With r2SCAN with HSE06 band edges, we obtain for Zr on La's site in La3ZnAlS7 [P63] (remark: further charges may be stable) an emission FWHM at 300 K for hole capture in charge state 0 of 0.36 eV.